DFT results

r2SCAN ΔSCF on r2SCAN+rVV10 geometries run on clean (100) surface of MgO, surface Mg atom (bonded to 5 O, and to N of the adsorbate; 0.2 Å above the adsorbate-free surface's top heavy atom; one of 3 alike) beside intact adsorbed Zr(NMe2)4, adsorbate coverage of 0.71 per nm² (remark: its lab check passed, but had no case like this; its calibration, in a metal, may not carry over) finished: core-level Mg 2p3/2 binding energy (from the vacuum level of the adsorbate-free surface, calibrated to one measured line) = 53.50 eV
ωB97M-V/C-PCM//B3LYP-D4 run on aqueous oxidation of the Si-Si bond of Si(OH)3-SiH2CH3 (a cluster model of carbon-doped silicon) by peracetic acid, with 3 extra water molecules treated explicitly, 1 mol L⁻¹ etchant, oxidation via a multistep mechanism (remark: this method missed its lab check) finished: Gibbs energy barrier at 25 °C (largest rise from the reactants or any minimum reached first) = 78.5 kJ/mol, log10 of the Eyring rate per bond in s⁻¹ (25 °C, 1 mol/L of etchant) = -1.0
r²SCAN run on O vacancy near the interface of monoclinic-phase HfO₂(001) on an amorphous SiO₂ layer, interface 1 + 1.5 Å into m-HfO₂, 3 hafnium neighbours (remark: one site in one model; a lower state of another sort isn't counted; the same calculation in HSE06 missed its lab check) finished: effective correlation energy U (charge +1) = 0.67 eV
r2SCAN+rVV10 run on adsorbed Ta monomer on Ru(0001) stretched biaxially by 1.5% finished: distance to the nearest Ru atom (at its lowest site) = 2.39 Å, height above the clean surface's outermost atom (at its lowest site) = 1.75 Å, Bader charge (at its lowest site) = 0.87 e, magnitude of its Hirshfeld spin moment (at its lowest site) = 0.00 μB
PBE0-D3(BJ)/SMD//B3LYP-D4 run on aqueous cleavage of the Si-Si bond of Si(OSiH3)(SiH3)(OH)-SiH3 (a cluster model of silicon with oxygen) by F⁻, associative pathway, 3 additional explicit waters, etchant concentration 1 mol/L (remark: this method missed its lab check) finished: Gibbs energy barrier at 25 °C (largest rise from the reactants or any minimum reached first) = 49.7 kJ/mol, log10 of the Eyring rate per bond in s⁻¹ (25 °C, 1 mol/L of etchant) = 4.1
PBEsol on HSE06 geometries run on monoclinic hafnia (No. 14), Y-Sn pair (Y_Hf–Sn_Hf), charge 0, spin 1/2, about C1 symmetry, nucleus: Sn with 6 O at 2.00 to 2.13 Å, part of the defect, 2.71 Å from the atom with the most spin (remark: the isotropic part lacks core polarization) finished: isotropic ¹¹⁹Sn hyperfine coupling a = 79.2 MHz, axial ¹¹⁹Sn hyperfine coupling b (A∥ = a + 2b) = 3.03 MHz
one-shot HSE06 on r2SCAN+rVV10 orbitals and geometries run on a free-standing (101) film of 6 cation layers cut from tetragonal (P42/nmc) ZrO2, indexed on a 3.6 × 3.6 × 5.2 Å cell, bare, doped with 1 Y for Zr and 1 interstitial H per 45 Å² cell, dopants in the second cation layer (remark: not checked against measurements) finished: solution energy (taking up bixbyite Y2O3 and H2O and giving off monoclinic ZrO2) = -0.128 eV per Y
RPBE ΔSCF on r2SCAN+rVV10 geometries run on adsorbate-free Pd(111), In atom (in CH3In; bonded to C, and to 3 Pd of the surface) of reacted InMe3 (split into CH3In (on Pd) and 2 × CH3 (on Pd)), adsorbate coverage of 0.95 per nm² (remark: its lab check passed, but had no case like this; its calibration, in a metal, may not carry over; other products may be lower) finished: core-level In 3d5/2 binding energy (from the Fermi level, calibrated to one measured line) = 443.85 eV
transition-state theory with Eckart tunneling on PBE0-D3(BJ)//ωB97X-D3(BJ) run on gas-phase ligand-exchange reaction SiBr₄ + Ga(CH₃)₃ → SiBr₃CH₃ + Ga(CH₃)₂Br (remark: not checked against measurements) finished: log10 of the rate constant in cm³ molecule⁻¹ s⁻¹ (100 °C, high-pressure limit) = -29.2, log10 of the rate constant in cm³ molecule⁻¹ s⁻¹ (200 °C, high-pressure limit) = -26.2, log10 of the rate constant in cm³ molecule⁻¹ s⁻¹ (300 °C, high-pressure limit) = -24.2, log10 of the rate constant in cm³ molecule⁻¹ s⁻¹ (400 °C, high-pressure limit) = -22.8
rev-vdW-DF2 run on Cu(hfac)(vtms) adsorbed on Al-terminated θ-CuAl2(001) precovered with 13.7 H per nm², 1.83 nm² cell, hfac: hexafluoroacetylacetonate, vtms: vinyltrimethylsilane, SiC5H12 (remark: the surface itself rearranges; the layer rearranges into a higher form than its reference, and a lower one may exist; it may split as it lands; may include a further rebuilding of the surface) finished: shortest bond from adsorbate Cu to surface Al = 2.53 Å, shortest bond from adsorbate O to surface Al = 1.82 Å, shortest bond from adsorbate C to surface Al = 2.08 Å, longest Cu-C bond length within the adsorbate = 2.15 Å, longest C-C bond length within the adsorbate = 1.53 Å, longest C-Si bond length within the adsorbate = 1.90 Å
transition-state theory with Eckart tunneling on ωB97M-V//ωB97X-D3(BJ) run on the gas-phase protolysis TaH2Br3 + H2 → TaH3Br2 + HBr (remark: this method missed its lab check on rates) finished: log10 of the rate constant in cm³ molecule⁻¹ s⁻¹ (100 °C, high-pressure limit) = -29.9, log10 of the rate constant in cm³ molecule⁻¹ s⁻¹ (200 °C, high-pressure limit) = -25.9, log10 of the rate constant in cm³ molecule⁻¹ s⁻¹ (300 °C, high-pressure limit) = -23.3, log10 of the rate constant in cm³ molecule⁻¹ s⁻¹ (400 °C, high-pressure limit) = -21.5
PBEsol on r2SCAN geometries run on AlTi₂C (No. 194), Nb interstitial defect (Nbᵢ) (remark: not checked against measurements; it pushes an atom of Ti off its site) finished: solution energy (against bulk Nb) = 2.13 eV
rev-vdW-DF2 on r2SCAN+rVV10 geometries run on InGaZnO₄ glass, reaction Zn-O + NH3 → Zn-NH2 + H-O of one molecule with one Zn-O bond, one 1.97 Å bond picked as representative, attacked Zn with 5 O and leaving O with 1 Ga + 1 Zn + 1 In at 99°/126° to the bond (remark: not checked against measurements; a learned potential made the glass; other bonds change too; the search is unsure in glasses with a metal) finished: energy of the molecule beside the bond before it reacts (relative to the free gas and the empty glass) = 1.11 eV
r2SCAN+rVV10 run on α-cristobalite SiO2(101) with 4.9 single silanols per nm², band of the bend of OH bonded to Si (mixed with the Si-O stretch of OH bonded to Si; the higher in wavenumber of 2 such; one mode per cell) at the reacting site before the step O-HfCl3* + HCOOH → O-HfCl2(O2CH)* + HCl (earlier: HfCl4 binds at O-H and loses Cl as HCl), 1.6 nm² cell (remark: such values missed their lab check in r2SCAN+rVV10) finished: harmonic wavenumber = 912 cm-1
r2SCAN+rVV10 with HSE06 band edges run on B1 lead(II) sulfide, Cu interstitial defect (Cuᵢ), each chemical potential set to the energy per atom of the pure element (remark: a lower state may be missing; not checked against measurements) finished: formation energy with Fermi level in mid gap = 0.97 eV, most stable charge with Fermi level in mid gap = 1 e
HSE06 run on wurtzite AlN with 2.08% of the anions replaced by As, no external stress, supercell composition Al₄₈N₄₇As (remark: the same calculation in r2SCAN+rVV10 missed its lab check) finished: optical permittivity perpendicular to c = 4.25, optical permittivity along c = 4.45